First-principles data

| crystal | symmetry | system | functional | magnetic moment [μB per atom] |
|---|---|---|---|---|
| FePt$_{2}$Ga | I4/mmm, no. 139 | +2% uniaxial deformation along [001] | LDA | 0.79 |